DFT results

Within r2SCAN meta-GGA, LiSr2ReN4 (P21/m) is found to have a one-dimensional rms displacement of Li atoms at 298 K of 0.115 angstrom, a one-dimensional rms displacement of Sr atoms at 298 K of 0.088 angstrom, a one-dimensional rms displacement of Re atoms at 298 K of 0.064 angstrom and a one-dimensional rms displacement of N atoms at 298 K of 0.093 angstrom.

LiScPdGe (F-43m) was studied in r2SCAN meta-GGA, where its one-dimensional rms displacement of Li atoms at 298 K equals 0.119 angstrom, its one-dimensional rms displacement of Sc atoms at 298 K equals 0.079 angstrom, its one-dimensional rms displacement of Pd atoms at 298 K equals 0.084 angstrom and its one-dimensional rms displacement of Ge atoms at 298 K equals 0.077 angstrom.